Vacancy-mediated migration of Mo in Au [Fm-3m, cubic] (substituting for Au, as a complex with a vacant Au site) was studied in optB86b-vdW on r2SCAN geometries (remark: the same calculation in r2SCAN missed its lab check on differences between solutes), where its activation energy of diffusion with equilibrium vacancies equals 2.02 eV and its diffusion activation energy at constant vacancy concentration equals 1.41 eV.
Vacancy-mediated migration of Ir in NbN [P-6m2, hexagonal] (substitutional on the N site, paired with a N vacancy, chemical potentials limited by the elemental phases or spontaneous vacancy formation, competing compounds neglected) was studied in optB86b-vdW on r2SCAN geometries (remark: the same calculation in r2SCAN missed its lab check; diffusion in real samples may be far faster), where its E_a for diffusion, equilibrium c_v, Nb-rich equals 4.15 eV and its E_a for diffusion, equilibrium c_v, N-rich equals 6.82 eV.
Vacancy-mediated migration of Ta in RhSi [Pnma, orthorhombic] (at a Rh lattice site with a paired Rh vacancy, cell axes ordered b < a < c, rich limits bounded by the pure elements or by spontaneously forming vacancies, no competing compounds included) was studied in optB86b-vdW on r2SCAN geometries (remark: the same calculation in r2SCAN missed its lab check; may not be converged with the cell's size; an upper bound; diffusion in real samples may be far faster), where its E_a for diffusion, equilibrium c_v, Rh-rich equals 5.17 eV and its E_a for diffusion, equilibrium c_v, Si-rich equals 3.61 eV.
Within PBEsol on r2SCAN geometries, Pt migration by the vacancy mechanism in Mo3Al [Pm-3n] (on Mo's site, paired with a vacancy of Mo, rich limits set by the pure elements or spontaneous vacancies, ignoring other compounds) (remark: the same calculation in r2SCAN missed its lab check; an upper bound; diffusion in real samples may be far faster) is found to have an E_a for diffusion, equilibrium c_v, Mo-rich of 5.80 eV and an E_a for diffusion, equilibrium c_v, Al-rich of 5.48 eV.